{"compound": "bare Ta(110) slab", "system": "C atom (bonded to 2 H, C and S) of intact adsorbed EtSH, coverage 0.81 per nm²", "method": "PBEsol ΔSCF on r2SCAN+rVV10 geometries", "remark": "not checked against measurements; at best metastable, as a reacted form is lower", "core-level C 1s binding-energy shift (relative to C bonded to 2 H, C and S in gaseous EtSH, after adding the adsorbate-free surface's work function) [eV]": -1.78}